How well do first-principles methods describe ThNiAsN (P4/nmm)?

Band gap. Calculations give 0.00 eV with DFT-r2SCAN and 0.00 eV with r2SCAN+rVV10. Experiment gives 0 eV (a metal, no gap).